Relaxed structures from a DFT study of these cases:
- a C vacancy with added 3 H near the interface of SiO2 on the polar faces of 4H-SiC
- a C vacancy near the interface of SiO2 on the polar faces of 4H-SiC

They can include metastable forms and reference structures, such as a clean host or a free molecule. Learned potentials proposed many of the starting structures, and made any amorphous part.

A periodic cell (C90H11O63Si120, charge -2, net moment 1 μB), relaxed in r2SCAN:
284
Lattice="11.0972 0 0 -0.4268 11.089 0 -0.8096 0.6209 25.9901" pbc="T T T"
C 4.066 4.618 0.497
C 4.936 1.619 0.634
C 3.176 7.608 0.614
C 10.857 0.093 0.748
C 7.968 1.024 0.721
C 1.893 2.365 0.745
C 0.978 5.284 0.716
C 6.166 6.843 0.684
C 8.282 9.009 0.684
C 2.323 10.542 0.743
C 10.021 3.035 0.768
C 7.04 3.872 0.758
C 9.189 6.048 0.799
C 0.189 8.27 0.784
C 5.31 9.798 0.768
Si 3.631 2.88 1.233
Si 2.761 5.836 1.167
Si 6.602 2.159 1.337
Si 5.746 5.109 1.288
Si 7.862 7.302 1.343
Si 4.885 8.066 1.325
Si 1.899 8.8 1.333
Si 7.04 10.303 1.264
Si 1.467 0.645 1.373
Si 0.612 3.56 1.377
Si 8.743 4.301 1.379
Si -0.22 6.568 1.427
Si 9.99 9.48 1.368
Si 4.039 11.025 1.353
Si 9.641 1.347 1.485
C 2.757 5.823 3.11
C 1.477 0.649 3.247
C 6.603 2.131 3.217
C 3.625 2.879 3.152
C 0.625 3.59 3.246
C 8.744 4.339 3.245
C 5.738 5.089 3.179
C 7.884 7.3 3.219
C 4.887 8.049 3.199
C 1.911 8.785 3.214
C 10.01 9.503 3.244
C 7.045 10.291 3.174
C 4.043 11.016 3.224
C 9.611 1.371 3.312
C -0.214 6.555 3.275
Si 5.317 3.365 3.836
Si 2.345 4.107 3.819
Si 7.445 5.575 3.849
Si 4.456 6.316 3.812
Si 1.505 7.051 3.849
Si 6.6 8.551 3.826
Si 6.181 0.408 3.852
Si 3.193 1.157 3.854
Si 0.219 1.878 3.914
Si 8.309 2.614 3.881
Si 10.454 4.826 3.887
Si 9.59 7.787 3.882
Si 3.615 9.282 3.852
Si 0.629 10.009 3.876
Si 8.738 10.735 3.887
C 6.183 0.394 5.733
C 3.197 1.147 5.749
C 8.312 2.616 5.749
C 5.321 3.354 5.727
C 2.349 4.104 5.72
C 7.449 5.575 5.735
C 4.462 6.309 5.707
C 1.504 7.054 5.739
C 6.602 8.543 5.717
C 3.617 9.27 5.731
C 0.213 1.881 5.783
C 10.452 4.835 5.758
C 9.595 7.791 5.761
C 0.635 10.012 5.766
C 8.742 10.74 5.76
Si 4.893 8.029 6.349
Si 1.495 0.655 6.411
Si 9.591 1.383 6.386
Si 6.599 2.115 6.374
Si 3.621 2.869 6.393
Si 0.649 3.613 6.385
Si 8.737 4.343 6.371
Si 5.735 5.079 6.363
Si 2.772 5.818 6.385
Si -0.205 6.562 6.374
Si 7.873 7.307 6.362
Si 1.923 8.781 6.392
Si 10.025 9.518 6.398
Si 7.034 10.261 6.378
Si 4.051 10.991 6.385
C 6.594 2.104 8.229
C 8.739 4.348 8.239
C 5.732 5.074 8.241
C -0.201 6.576 8.245
C 7.872 7.314 8.234
C 4.899 8.009 8.224
C 1.493 0.665 8.293
C 9.587 1.385 8.252
C 3.61 2.865 8.272
C 0.648 3.62 8.257
C 2.77 5.82 8.281
C 1.922 8.788 8.28
C 10.028 9.528 8.277
C 7.043 10.263 8.252
C 4.054 10.956 8.254
Si 9.175 6.102 8.834
Si 7.871 0.914 8.912
Si 10.042 3.104 8.858
Si 7.005 3.828 8.851
Si 4.037 4.567 8.94
Si 1.061 5.337 8.919
Si 6.173 6.788 8.887
Si 3.201 7.549 8.917
Si 0.216 8.298 8.909
Si 8.314 9.034 8.9
Si 5.349 9.719 8.856
Si 2.353 10.523 8.938
Si -0.653 11.265 8.916
Si 4.87 1.594 8.959
Si 1.918 2.401 8.955
H 5.388 2.218 10.417
C 10.036 3.115 10.719
C 7.045 3.879 10.697
C 9.191 6.138 10.682
C 5.479 9.57 10.711
C 7.879 0.934 10.816
C 1.846 2.448 10.85
C 4.033 4.568 10.846
C 1.05 5.357 10.829
C 6.188 6.759 10.784
C 3.204 7.568 10.825
C 0.22 8.316 10.797
C 8.324 9.039 10.793
C 2.288 10.565 10.818
C -0.689 11.288 10.805
H 4.645 10.173 11.039
Si 8.747 4.382 11.128
Si 1.433 0.713 11.44
Si 5.776 5.038 11.404
Si -0.241 6.589 11.407
Si 7.889 7.294 11.386
Si 4.936 7.975 11.45
Si 1.922 8.842 11.432
Si 10.027 9.553 11.4
Si 7.046 10.281 11.423
H 5.599 0.82 11.452
Si 9.567 1.445 11.45
Si 6.6 2.214 11.502
Si 0.58 3.644 11.474
Si 2.769 5.829 11.465
Si 4.097 0.564 11.599
Si 3.563 2.833 11.651
C 8.735 4.37 12.857
C 1.435 0.713 13.313
C 5.802 5.099 13.295
C -0.288 6.568 13.312
C 7.891 7.295 13.288
C 1.867 8.836 13.306
C 10.001 9.584 13.276
C 6.994 10.304 13.317
C 9.56 1.48 13.433
C 0.538 3.659 13.441
C 2.763 5.89 13.379
C 4.906 8.077 13.397
C 6.626 2.215 13.461
C 3.965 11.047 13.481
C 3.522 3.002 13.626
Si 7.623 5.465 13.819
Si 9.585 7.841 13.85
Si 8.342 2.911 13.921
Si 10.186 4.832 13.881
Si 4.535 6.324 13.928
Si 1.417 7.116 13.904
Si 0.598 10.079 13.906
Si 8.703 10.808 13.925
Si 6.134 0.459 13.965
Si 3.12 1.206 14.035
Si 0.186 1.905 14.012
Si 5.323 3.44 14.003
Si 6.643 8.552 13.95
Si 3.547 9.277 14.016
Si 2.207 4.245 14.102
C 8.725 4.464 15.182
H 1.259 7.197 15.353
O 9.519 7.972 15.49
O 6.073 0.417 15.602
O 5.533 3.67 15.648
O 4.752 6.201 15.572
O 6.964 8.585 15.597
O 0.638 10.228 15.567
O 8.707 10.545 15.567
O 2.891 1.077 15.679
O 0.354 1.679 15.69
O 1.884 4.578 15.713
O 3.323 8.967 15.65
Si 8.46 9.032 16.123
Si 1.465 0.573 16.252
H 8.705 4.521 16.267
Si 5.156 4.958 16.537
Si 6.205 0.766 17.145
H 10.358 1.759 17.081
Si 2.359 5.194 17.128
Si 3.075 8.293 17.104
O 2.416 6.808 17.157
O 7.412 1.821 17.338
O 3.84 4.607 17.42
O 6.227 5.349 17.689
O 8.716 8.979 17.702
O 4.862 1.466 17.754
O 4.538 8.21 17.787
O 1.568 0.449 17.864
O 6.075 10.445 17.911
O 9.988 1.574 17.96
O 2.113 9.172 18.078
Si 8.576 2.183 18.39
O 1.482 4.642 18.38
O 8.684 3.803 18.548
Si 5.556 9.099 18.647
O 8.917 6.508 18.722
Si 8.359 8.018 18.942
Si 1.457 10.362 18.95
Si 4.535 2.238 19.14
O 6.75 8.099 19.083
O 2.97 2.622 19.281
Si 5.844 5.074 19.271
O 5.462 3.511 19.414
Si 8.664 5.106 19.506
Si 1.869 3.728 19.667
O 0.055 10.002 19.665
O 8.144 1.47 19.785
H 4.791 5.95 19.775
O 4.803 9.576 19.986
O 0.509 3.027 20.208
O 7.19 5.261 20.162
O 2.47 10.72 20.193
O 4.947 1.196 20.301
O 9.018 8.615 20.282
O 9.769 4.896 20.664
Si 4.029 10.799 20.676
Si 10.075 9.703 20.825
O 2.436 4.647 20.91
Si 8.66 1.183 21.28
Si -0.538 3.63 21.301
O 9.254 11.01 21.317
O 9.505 2.497 21.732
O 1.05 6.709 21.752
O -0.255 9.029 22.085
O 7.344 0.94 22.212
Si 1.644 5.259 22.19
O 4.504 10.691 22.225
O 0.391 4.24 22.505
Si 0.186 7.641 22.759
Si 5.619 11.528 23.07
O 9.962 6.789 23.195
O 2.521 5.525 23.522
O 5.231 1.578 23.841
O 1.137 7.918 24.043
O 8.844 4.444 24.082
O 4.078 3.689 24.202
O 2.625 1.562 24.349
O 9.781 2.019 24.305
O 5.079 5.973 24.297
O 3.937 8.164 24.255
O 6.676 8.235 24.261
O 2.394 10.101 24.32
O 8.707 10.368 24.315
O 6.16 10.636 24.289
O 0.005 11.217 24.319
Si 9.594 5.863 24.464
Si 3.675 5.167 24.612
Si 4.069 2.198 24.75
Si 5.324 7.496 24.813
Si 2.445 8.547 24.764
Si 7.317 9.658 24.827
Si 1.504 11.3 24.898
Si 9.639 11.611 24.88
Si 8.81 3.107 25.038
O 7.461 2.122 25.308
O -0.088 5.657 25.271
O 8.547 6.748 25.337
H 1.002 2.998 25.64
H 6.264 4.481 25.654
H -0.643 8.844 25.68
H 4.467 10.43 25.666

A periodic cell (C90H11O63Si120, charge -2, net moment 1 μB), relaxed in r2SCAN:
284
Lattice="11.0972 0 0 -0.4268 11.089 0 -0.8096 0.6209 25.9901" pbc="T T T"
C 4.058 4.65 0.488
C 4.929 1.648 0.632
C 3.167 7.642 0.612
C 7.957 1.055 0.724
C 1.882 2.397 0.739
C 0.969 5.314 0.712
C 6.156 6.878 0.683
C 8.274 9.042 0.69
C 2.315 10.576 0.74
C 10.848 0.124 0.75
C 10.009 3.065 0.767
C 7.029 3.904 0.759
C 9.179 6.08 0.797
C 0.179 8.304 0.784
C 5.299 9.832 0.769
Si 3.622 2.912 1.225
Si 2.751 5.87 1.161
Si 6.593 2.19 1.34
Si 5.736 5.145 1.285
Si 7.851 7.336 1.344
Si 4.875 8.101 1.325
Si 1.891 8.834 1.33
Si 7.029 10.335 1.267
Si 1.458 0.678 1.371
Si 0.602 3.591 1.372
Si 8.733 4.332 1.378
Si -0.23 6.6 1.421
Si 9.981 9.514 1.373
Si 4.03 11.059 1.355
Si 9.63 1.378 1.487
C 3.617 2.917 3.143
C 2.748 5.863 3.103
C 1.468 0.686 3.244
C 6.593 2.167 3.218
C 0.615 3.623 3.241
C 8.735 4.372 3.242
C 5.729 5.129 3.176
C 7.874 7.337 3.219
C 4.877 8.09 3.2
C 1.902 8.825 3.211
C 9.999 9.538 3.247
C 7.033 10.328 3.179
C 4.032 11.054 3.226
C 9.601 1.402 3.314
C -0.227 6.588 3.268
Si 5.309 3.405 3.833
Si 2.336 4.147 3.806
Si 7.441 5.611 3.843
Si 4.448 6.36 3.811
Si 1.491 7.092 3.835
Si 6.589 8.589 3.834
Si 6.169 0.445 3.858
Si 3.184 1.198 3.852
Si 0.21 1.912 3.914
Si 8.301 2.648 3.882
Si 10.445 4.859 3.883
Si 9.581 7.821 3.882
Si 3.605 9.324 3.859
Si 0.618 10.046 3.875
Si 8.724 10.768 3.896
C 6.171 0.435 5.741
C 3.186 1.198 5.746
C 8.306 2.649 5.749
C 5.317 3.403 5.721
C 2.338 4.154 5.7
C 7.453 5.616 5.724
C 4.456 6.366 5.707
C 1.486 7.102 5.719
C 6.592 8.585 5.729
C 3.605 9.322 5.742
C 0.206 1.915 5.782
C 10.447 4.867 5.755
C 9.586 7.827 5.758
C 0.622 10.053 5.762
C 8.725 10.773 5.771
Si 5.741 5.133 6.341
Si 1.489 0.69 6.41
Si 9.584 1.415 6.389
Si 6.59 2.158 6.375
Si 3.611 2.926 6.379
Si 0.647 3.647 6.379
Si 8.733 4.375 6.369
Si 2.754 5.875 6.354
Si -0.215 6.596 6.368
Si 7.868 7.345 6.362
Si 4.883 8.09 6.372
Si 1.906 8.821 6.386
Si 10.013 9.552 6.402
Si 7.012 10.3 6.405
Si 4.036 11.047 6.398
C 6.586 2.149 8.228
C 3.6 2.953 8.247
C 8.737 4.37 8.238
C 5.749 5.144 8.206
C 2.744 5.893 8.229
C -0.213 6.596 8.239
C 7.869 7.351 8.233
C 1.49 0.69 8.291
C 9.586 1.406 8.254
C 0.652 3.642 8.254
C 4.886 8.091 8.264
C 1.899 8.822 8.268
C 10.014 9.552 8.28
C 7.012 10.301 8.291
C 4.026 11.037 8.271
Si 6.992 3.86 8.834
Si 4.039 4.689 8.841
Si 9.163 6.121 8.831
Si 7.876 0.944 8.931
Si 1.933 2.418 8.947
Si 10.051 3.119 8.857
Si 1.06 5.359 8.903
Si 6.169 6.856 8.888
Si 3.181 7.602 8.912
Si 0.199 8.313 8.907
Si 8.296 9.065 8.912
Si 5.296 9.824 8.944
Si 2.339 10.541 8.944
Si -0.651 11.281 8.921
Si 4.845 1.694 8.964
H 5.643 1.447 10.446
C 10.078 3.095 10.716
C 7.003 3.838 10.682
C 4.074 4.877 10.691
C 9.163 6.108 10.68
C 7.963 0.912 10.84
C 1.9 2.369 10.845
C 1.066 5.34 10.815
C 6.18 6.853 10.785
C 3.178 7.623 10.82
C 0.182 8.278 10.796
C 8.292 9.043 10.802
C 5.293 9.825 10.843
C 2.297 10.484 10.821
C -0.652 11.251 10.808
H 3.71 3.901 10.977
Si 8.738 4.336 11.112
Si 1.475 0.636 11.447
Si 5.794 5.101 11.375
Si 2.757 5.915 11.44
Si -0.259 6.546 11.398
Si 7.886 7.301 11.39
Si 1.877 8.804 11.44
Si 10.008 9.531 11.404
Si 7.015 10.298 11.446
Si 9.627 1.414 11.462
Si 6.645 2.111 11.5
H 5.033 2.756 11.47
Si 0.643 3.602 11.469
Si 4.896 8.091 11.466
Si 3.64 2.156 11.64
Si 3.959 11.047 11.619
C 8.743 4.307 12.84
C 1.459 0.627 13.32
C 5.808 5.036 13.266
C 2.786 5.822 13.349
C -0.287 6.507 13.304
C 7.897 7.244 13.293
C 1.865 8.755 13.327
C 10.007 9.527 13.279
C 7.022 10.252 13.339
C 9.597 1.43 13.447
C 0.573 3.596 13.425
C 4.916 8.015 13.418
C 6.651 2.138 13.45
C 4.011 10.871 13.545
C 3.575 2.84 13.573
Si 7.634 5.405 13.803
Si 8.363 2.85 13.913
Si 10.203 4.767 13.861
Si 4.552 6.256 13.914
Si 1.421 7.026 13.906
Si 9.591 7.784 13.854
Si 0.602 10.003 13.921
Si 8.726 10.757 13.934
Si 6.162 0.383 13.985
Si 3.162 1.07 14.027
Si 0.229 1.84 14.017
Si 5.339 3.359 13.97
Si 2.273 4.136 14.035
Si 6.655 8.501 13.965
Si 3.55 9.155 14.082
C 8.745 4.407 15.165
H 1.268 7.072 15.358
O 9.532 7.919 15.494
O 6.103 0.382 15.62
O 5.547 3.603 15.613
O 4.764 6.125 15.562
O 6.981 8.539 15.612
O 0.628 10.156 15.581
O 8.732 10.499 15.578
O 2.941 0.937 15.675
O 0.416 1.629 15.697
O 1.988 4.465 15.663
O 3.299 8.84 15.699
Si 8.48 8.987 16.13
Si 1.501 0.493 16.254
H 8.73 4.465 16.251
Si 5.179 4.879 16.52
H 10.398 1.715 17.091
Si 2.394 5.077 17.1
Si 6.217 0.723 17.162
O 2.423 6.692 17.179
Si 3.061 8.183 17.156
O 7.434 1.769 17.351
O 3.879 4.518 17.425
O 6.256 5.266 17.67
O 8.739 8.944 17.709
O 4.878 1.442 17.756
O 4.527 8.137 17.837
O 6.055 10.393 17.928
O 1.186 11.464 17.867
O 10.014 1.526 17.964
O 2.084 9.059 18.118
O 1.49 4.51 18.327
Si 8.604 2.144 18.389
O 8.72 3.766 18.531
O 8.946 6.474 18.718
Si 5.56 9.039 18.668
Si 8.38 7.98 18.945
Si 1.469 10.292 18.963
O 6.77 8.046 19.075
Si 4.555 2.19 19.155
O 2.991 2.56 19.325
Si 5.867 5.019 19.257
O 5.479 3.463 19.445
Si 8.69 5.067 19.491
Si 1.875 3.667 19.662
H 4.819 5.909 19.746
O 0.055 9.987 19.678
O 8.163 1.451 19.789
O 4.837 9.508 20.027
O 7.215 5.215 20.144
O 0.52 2.97 20.223
O 2.494 10.648 20.197
O 4.978 1.127 20.294
O 9.029 8.58 20.289
O 9.791 4.858 20.653
Si 4.05 10.739 20.688
Si 10.073 9.682 20.832
O 2.419 4.641 20.875
Si 8.661 1.164 21.287
Si -0.525 3.595 21.306
O 9.241 10.98 21.325
O 9.513 2.471 21.745
O 1.044 6.701 21.744
O -0.248 9.027 22.095
O 7.339 0.932 22.213
Si 1.645 5.249 22.169
O 4.508 10.664 22.244
O 0.403 4.223 22.502
Si 0.191 7.635 22.758
Si 5.611 11.531 23.072
O 9.96 6.794 23.189
O 2.531 5.521 23.495
O 5.213 1.589 23.821
O 1.146 7.914 24.04
O 8.825 4.468 24.082
O 4.106 3.716 24.209
O 2.62 1.595 24.348
O 9.765 2.047 24.312
O 5.075 6.009 24.292
O 3.932 8.2 24.254
O 6.672 8.267 24.262
O 2.371 10.126 24.312
O 8.702 10.395 24.32
O 6.155 10.67 24.312
O -0.005 11.256 24.317
Si 9.582 5.883 24.464
Si 3.677 5.191 24.602
Si 4.07 2.221 24.746
Si 5.317 7.53 24.812
Si 2.438 8.574 24.761
Si 7.313 9.687 24.835
Si 1.494 11.333 24.894
Si 9.63 11.641 24.884
Si 8.793 3.134 25.04
O 7.441 2.154 25.309
O -0.099 5.678 25.269
O 8.538 6.775 25.334
H 0.99 3.028 25.635
H 6.252 4.511 25.655
H -0.655 8.882 25.679
H 4.458 10.465 25.668

A periodic cell (C90H11O63Si120, charge -1), relaxed in r2SCAN:
284
Lattice="11.0972 0 0 -0.4268 11.089 0 -0.8096 0.6209 25.9901" pbc="T T T"
C 4.069 4.626 0.491
C 4.937 1.627 0.63
C 3.18 7.615 0.61
C 10.86 0.099 0.743
C 7.971 1.029 0.714
C 1.893 2.371 0.74
C 0.98 5.29 0.71
C 6.168 6.853 0.679
C 8.286 9.015 0.681
C 2.326 10.549 0.739
C 10.023 3.041 0.764
C 7.043 3.879 0.752
C 9.192 6.056 0.797
C 0.192 8.277 0.783
C 5.313 9.805 0.762
Si 3.632 2.889 1.221
Si 2.761 5.844 1.157
Si 6.606 2.164 1.327
Si 5.75 5.119 1.276
Si 7.864 7.31 1.336
Si 4.888 8.074 1.316
Si 1.903 8.807 1.328
Si 7.044 10.309 1.253
Si 4.042 11.032 1.344
Si 1.468 0.65 1.363
Si 0.613 3.568 1.367
Si 8.747 4.308 1.372
Si -0.216 6.574 1.421
Si 9.993 9.487 1.361
Si 9.643 1.353 1.475
C 3.627 2.888 3.143
C 2.758 5.835 3.104
C 1.478 0.657 3.241
C 6.608 2.14 3.209
C 0.626 3.598 3.241
C 8.747 4.348 3.24
C 5.741 5.1 3.169
C 7.888 7.307 3.215
C 4.89 8.058 3.195
C 1.914 8.795 3.212
C 10.013 9.51 3.24
C 7.048 10.3 3.169
C 4.045 11.023 3.218
C 9.617 1.377 3.306
C -0.21 6.563 3.272
Si 6.183 0.416 3.839
Si 3.195 1.165 3.841
Si 5.32 3.376 3.82
Si 2.345 4.119 3.802
Si 7.449 5.583 3.841
Si 4.458 6.324 3.804
Si 1.508 7.063 3.843
Si 6.605 8.558 3.82
Si 3.617 9.292 3.846
Si 0.222 1.885 3.909
Si 8.316 2.624 3.866
Si 10.456 4.835 3.88
Si 9.593 7.794 3.879
Si 0.631 10.016 3.871
Si 8.741 10.742 3.881
C 6.186 0.404 5.725
C 3.197 1.157 5.739
C 8.322 2.627 5.736
C 5.323 3.368 5.711
C 2.343 4.122 5.702
C 7.451 5.585 5.73
C 4.463 6.319 5.7
C 1.506 7.068 5.738
C 6.604 8.552 5.714
C 3.621 9.283 5.733
C 0.214 1.889 5.782
C 10.454 4.845 5.755
C 9.597 7.8 5.759
C 0.637 10.022 5.764
C 8.745 10.749 5.756
Si 6.614 2.133 6.334
Si 3.61 2.892 6.349
Si 4.897 8.037 6.343
Si 1.496 0.662 6.406
Si 9.592 1.39 6.382
Si 0.648 3.623 6.379
Si 8.741 4.354 6.366
Si 5.738 5.091 6.353
Si 2.773 5.831 6.377
Si -0.204 6.573 6.371
Si 7.876 7.316 6.359
Si 1.924 8.792 6.391
Si 10.026 9.525 6.395
Si 7.038 10.269 6.372
Si 4.053 11.002 6.367
C 6.619 2.13 8.19
C 3.599 2.889 8.221
C 8.743 4.354 8.236
C 5.734 5.085 8.233
C -0.198 6.583 8.244
C 7.874 7.322 8.233
C 4.901 8.019 8.219
C 7.047 10.272 8.249
C 1.495 0.67 8.294
C 9.583 1.39 8.254
C 0.65 3.627 8.253
C 2.772 5.828 8.274
C 1.93 8.8 8.284
C 10.03 9.534 8.276
C 4.063 10.982 8.262
Si 4.899 1.655 8.761
Si 7.009 3.845 8.845
Si 9.177 6.107 8.834
Si 7.866 0.919 8.918
Si 1.92 2.408 8.944
Si 10.044 3.108 8.858
Si 4.041 4.579 8.932
Si 1.063 5.344 8.916
Si 6.177 6.795 8.887
Si 3.205 7.552 8.915
Si 0.218 8.304 8.91
Si 8.317 9.04 8.901
Si 5.362 9.72 8.854
Si 2.355 10.534 8.94
Si -0.656 11.27 8.915
H 5.007 1.983 10.229
C 10.043 3.107 10.719
C 7.021 3.852 10.69
C 9.184 6.125 10.682
C 5.478 9.55 10.706
C 7.824 0.945 10.828
C 1.891 2.445 10.841
C 4.038 4.557 10.841
C 1.053 5.353 10.824
C 6.191 6.752 10.786
C 3.208 7.556 10.822
C 0.217 8.31 10.797
C 8.321 9.041 10.796
C 2.306 10.553 10.831
C -0.698 11.289 10.806
H 4.619 10.137 10.981
Si 8.737 4.362 11.126
H 5.494 0.711 11.325
Si 1.425 0.723 11.424
Si 5.774 5.034 11.405
Si -0.244 6.579 11.406
Si 7.891 7.289 11.39
Si 1.923 8.819 11.433
Si 10.024 9.549 11.403
Si 7.036 10.279 11.431
Si 9.54 1.447 11.456
Si 0.602 3.635 11.465
Si 2.772 5.815 11.464
Si 4.938 7.961 11.454
Si 6.515 2.242 11.57
Si 4.085 0.465 11.75
Si 3.66 2.806 11.673
C 8.735 4.355 12.856
C 1.469 0.716 13.304
C 5.811 5.087 13.301
C -0.284 6.561 13.309
C 7.898 7.289 13.29
C 1.873 8.827 13.307
C 10.01 9.581 13.277
C 6.995 10.296 13.327
C 9.57 1.47 13.432
C 0.553 3.652 13.43
C 2.772 5.881 13.376
C 4.91 8.068 13.403
C 6.65 2.202 13.523
C 3.547 2.992 13.646
C 3.967 11.034 13.558
Si 7.635 5.458 13.823
Si 8.361 2.903 13.942
Si 10.195 4.825 13.872
Si 4.542 6.313 13.938
Si 1.42 7.103 13.905
Si 9.592 7.836 13.857
Si 0.61 10.075 13.904
Si 8.71 10.799 13.933
Si 6.158 0.449 14.015
Si 0.196 1.902 14.005
Si 5.345 3.435 14.043
Si 6.65 8.541 13.96
Si 3.546 9.248 14.048
Si 3.127 1.219 14.102
Si 2.218 4.239 14.104
C 8.752 4.466 15.184
H 1.265 7.184 15.353
O 9.525 7.967 15.494
O 6.08 0.373 15.641
O 4.752 6.199 15.579
O 6.968 8.573 15.602
O 0.643 10.231 15.56
O 8.712 10.534 15.572
O 2.876 1.09 15.725
O 0.348 1.672 15.68
O 5.551 3.683 15.678
O 1.887 4.571 15.709
O 3.315 8.941 15.668
Si 8.462 9.021 16.136
Si 1.444 0.568 16.274
H 8.744 4.531 16.269
Si 5.155 4.968 16.564
H 10.35 1.788 17.084
Si 2.35 5.181 17.136
Si 3.067 8.277 17.131
Si 6.211 0.749 17.181
O 2.402 6.796 17.167
O 7.418 1.808 17.345
O 3.832 4.604 17.427
O 6.216 5.366 17.718
O 8.709 8.969 17.714
O 4.865 1.459 17.767
O 4.532 8.2 17.805
O 1.543 0.438 17.88
O 9.992 1.586 17.963
O 6.075 10.433 17.952
O 2.104 9.168 18.088
Si 8.576 2.185 18.399
O 1.468 4.617 18.375
O 8.674 3.805 18.55
O 8.913 6.504 18.733
Si 5.547 9.084 18.678
Si 8.352 8.011 18.959
Si 1.446 10.353 18.967
O 6.744 8.085 19.104
Si 4.534 2.232 19.153
O 2.968 2.612 19.286
Si 5.842 5.071 19.302
O 5.46 3.506 19.424
Si 8.662 5.102 19.517
Si 1.863 3.715 19.671
O 0.043 9.992 19.674
O 8.147 1.469 19.791
H 4.787 5.94 19.814
O 4.784 9.557 20.01
O 0.508 3.012 20.22
O 7.193 5.252 20.184
O 2.459 10.717 20.205
O 4.945 1.184 20.31
O 9.009 8.612 20.298
O 9.775 4.89 20.666
Si 4.019 10.79 20.691
Si 10.066 9.7 20.837
O 2.43 4.647 20.904
Si 8.658 1.184 21.287
Si -0.537 3.625 21.309
O 9.25 11.01 21.328
O 9.501 2.498 21.743
O 1.05 6.713 21.75
O -0.256 9.034 22.096
O 7.341 0.939 22.216
Si 1.643 5.261 22.185
O 4.495 10.69 22.24
O 0.393 4.243 22.511
Si 0.187 7.643 22.758
Si 5.617 11.528 23.072
O 9.963 6.792 23.192
O 2.524 5.531 23.515
O 5.235 1.582 23.845
O 1.139 7.918 24.045
O 8.839 4.451 24.082
O 4.083 3.696 24.2
O 2.626 1.57 24.348
O 9.788 2.026 24.305
O 5.085 5.979 24.295
O 3.941 8.169 24.251
O 6.683 8.238 24.257
O 2.397 10.106 24.318
O 8.71 10.373 24.313
O 6.16 10.641 24.296
O 0.007 11.221 24.315
Si 9.595 5.868 24.459
Si 3.678 5.175 24.601
Si 4.07 2.205 24.744
Si 5.329 7.503 24.804
Si 2.448 8.551 24.755
Si 7.321 9.662 24.821
Si 1.506 11.306 24.889
Si 9.642 11.616 24.872
Si 8.813 3.112 25.03
O 7.465 2.124 25.304
O -0.088 5.658 25.269
O 8.552 6.755 25.337
H 1.002 3.003 25.635
H 6.268 4.489 25.648
H -0.637 8.85 25.678
H 4.471 10.436 25.661
